Tl (space group Im-3m); DFT-r2SCAN; unscreened intraband plasma energy 8.37 eV; lowest plasmon energy 9.86 eV; negative of the ratio of the real to the imaginary part of the permittivity at 633 nm 0.90; solar absorptance at zero transmittance 20 %; visible light transmission (VLT) through a 10 nm film 21 %; mean interband ε″ (800–2500 nm) 20
MgHf₂Nb (space group P4/mmm); DFT-r2SCAN; 450 nm reflectance 47 %; 550 nm reflectance 50 %; 633 nm reflectance 50 %; 650 nm reflectance 50 %
Rb₈O₅ (space group C2/m); r²SCAN+rVV10; Rb 4p orbital occupancy per atom 6.0; DOS-weighted average of E − E_F over occupied Rb 4p states -10.75 eV; O 2p orbital occupancy per atom 5.2; DOS-weighted average of E − E_F over occupied O 2p states -0.89 eV
ScNiPtGa (space group P6̄m2); DFT-r2SCAN; spectral position of the reflectivity minimum 470 nm; R at the reflectance dip 41 %